Computed values

B3LYP-D4/C-PCM predicts that the fourth transition state in the aqueous cleavage of the Si-O bond of SiF3-OSiH3 (a cluster model of SiO2) by water (helped by HF) (3 further explicit waters, etchant at 1 mol/L, associative path; at this point: Si-O breaks) has a Si–O distance to the leaving group of 2.534 Å and a magnitude of the imaginary vibrational frequency of 48 cm^-1.